DFT results

Ta$_{3}$Ru (space group Immm)
functional: r2SCAN meta-GGA
calculated density: 15.94 g/cm3
energy relative to the most stable decomposition products: 29 meV per atom
cohesive energy: 7.83 eV atom⁻¹
DOS at the Fermi level: 0.46 per eV per atom

Ti3Os2Cd2 (space group I4/mmm)
functional: r2SCAN meta-GGA
calculated density: 10.59 g/cm3
energy relative to the most stable decomposition products: 60 meV per atom
cohesive energy: 5.03 eV atom⁻¹
DOS at the Fermi level: 0.59 per eV per atom

InNbF$_{8}$ (space group P$\bar{1}$)
functional: G0W0 with spin-orbit coupling
theoretical band gap E$_{g}$: 9.22 eV

Sc$_{2}$Hf$_{2}$GaC$_{3}$ (space group R$\bar{3}$m)
functional: r2SCAN meta-GGA
shear elastic modulus: 72 GPa
elastic modulus (E): 184 GPa

InGa$_{2}$Se$_{3}$ (space group P$\bar{3}$1m)
functional: vdW-DF3-opt2
heat of formation: -0.51 eV atom⁻¹

H$_{2}$SiCO (space group P4/m)
functional: HSE06 hybrid DFT
theoretical band gap E$_{g}$: 5.79 eV

chalcopyrite magnesium germanium phosphide
functional: derived from a search for surface states (r²SCAN+rVV10)
remark: may differ on a face or cut of like energy
fraction of the bulk semilocal band gap retained at the surface: 70 %

(01$\bar{1}$1) SiP$_{2}$O$_{7}$NH$_{3}$ surface (space group P3)
functional: r²SCAN+rVV10
surface energy γ: 0.86 J/m^2

Be5Sb2Te4 (space group I41/amd), (102) surface
functional: r²SCAN+rVV10
remark: may be polar
surface energy γ: 0.70 J/m^2

GeSi$_{4}$H$_{2}$Br (space group C2/m)
functional: HSE06 hybrid DFT
theoretical band gap E$_{g}$: 1.96 eV

(2$\bar{1}$$\bar{1}$2) Ca$_{2}$Hf$_{7}$O$_{16}$ surface (space group P$\bar{3}$1c)
functional: r2SCAN meta-GGA
ionisation energy: 6.74 eV

Ni$_{3}$GeN (space group Cmcm)
functional: DFT (PBEsol)
magnetic moment per atom: 0.00 μB per atom

L12 HfAl3 (space group Pm-3m)
functional: RPA on RPBE's orbitals, for r²SCAN's lowest face
E$_{surf}$ (RPA): 1.15 J/m^2

rock-salt CaO (space group Fm-3m)
functional: r2SCAN meta-GGA
calculated density: 3.38 g/cm3
energy relative to the most stable decomposition products: -965 meV per atom
cohesive energy: 5.68 eV atom⁻¹
experiment: density 3.35 g/cm³ (halite, calculated from molar volume), cohesive energy 5.5 eV per atom (cubic, atomization enthalpy at 298 K, thermochemical cycle)

(010) NbW$_{2}$B surface (space group Cmcm)
functional: r2SCAN meta-GGA
work function φ: 5.06 eV

ThZrSb (space group P4/nmm)
functional: r2SCAN meta-GGA
energy relative to the most stable decomposition products: -43 meV per atom
DOS at the Fermi level: 0.59 per eV per atom

Li2ZnSiSe2S2 (space group Pmn21)
functional: r2SCAN meta-GGA
K$_{0}$: 42 GPa

Lu2S3 (space group Fddd)
functional: r²SCAN+rVV10
average volume per atom: 23.6 Å^3/atom

GdMgBO4 (space group Pnma)
functional: r2SCAN meta-GGA
remark: the magnetic order is undecided
magnetic moment per atom: 0.00 μB per atom

Sr$_{4}$CuAsS$_{3}$ (space group P6$_{3}$/mmc)
functional: r2SCAN meta-GGA
magnetic moment per atom: 0.00 μB per atom

TmHfN$_{2}$ (space group P6$_{3}$/mmc)
functional: r2SCAN meta-GGA
heat of formation: -1.98 eV atom⁻¹

Ag$_{8}$HgV$_{7}$F$_{48}$ (space group P2$_{1}$/m)
functional: r2SCAN meta-GGA
calculated density: 4.08 g/cm3
energy relative to the most stable decomposition products: 32 meV per atom
cohesive energy: 3.92 eV atom⁻¹
DOS at the Fermi level: 0.00 per eV per atom

Sr$_{7}$Pd$_{8}$AuF$_{48}$ (space group P$\bar{1}$)
functional: HSE06 hybrid DFT
remark: the magnetic order is undecided
magnetic moment per atom: 0.02 μB per atom

Lu4Ni3Si3I (space group Pmm2)
functional: r2SCAN meta-GGA
calculated density: 8.29 g/cm3
energy relative to the most stable decomposition products: 137 meV per atom
cohesive energy: 5.01 eV atom⁻¹
DOS at the Fermi level: 0.54 per eV per atom

β-hafnium molybdate (space group C2/c)
functional: r2SCAN meta-GGA
heat of formation: -2.55 eV atom⁻¹

Rb$_{2}$TiO$_{3}$ (rubidium metatitanate) (space group Cmce)
functional: an optimally tuned hybrid with spin-orbit coupling
theoretical band gap E$_{g}$: 6.87 eV

WAs$_{2}$S$_{2}$ (space group Pc)
functional: r²SCAN+rVV10
theoretical lowest direct bandgap: 0.94 eV

YHf$_{5}$Zr$_{9}$O$_{29}$Cl (space group P1)
functional: SCAN
theoretical lowest direct bandgap: 4.33 eV

(103) Rh$_{2}$InGa surface (space group P4/mmm)
functional: r²SCAN+rVV10
work function φ: 4.64 eV

Na$_{2}$CrO$_{3}$ (space group Cc)
functional: r2SCAN meta-GGA
calculated density: 3.15 g/cm3
energy relative to the most stable decomposition products: 92 meV per atom
cohesive energy: 4.36 eV atom⁻¹

Ti$_{6}$Sn$_{2}$H (space group I4/mmm), face: (1 0 0)
functional: r²SCAN, with faces that a learned potential relaxed and DFT didn't
formation energy of a 5 nm nanoparticle from MLIP-relaxed slabs (no DFT relaxation): -0.160 eV atom⁻¹

Y$_{3}$Ni$_{2}$RhSb$_{3}$ (space group I$\bar{4}$m2), neutral vacant Y site ($\mathrm{Va_{Y}}$)
functional: r2SCAN meta-GGA
change in net magnetic moment per vacancy: 0.00 μB